[ωB97X-D3(BJ)] pre-reaction complex of the gas-phase protolysis RhCl(CO)2 + HN(CH3)2 → Rh(N(CH3)2)(CO)2 + HCl, 2S+1 = 1: r(Rh–Cl) of the scissile bond = 2.33 Å, bond order (Mayer) of the Rh–Cl bond broken on going from reactants to products = 0.70, r(H–N) of the scissile bond = 1.02 Å, bond order (Mayer) of the H–N bond broken on going from reactants to products = 0.92, rhodium–nitrogen distance for the bond that the reaction forms = 2.13 Å, Rh-N Mayer bond order (bond formed by the reaction) = 0.39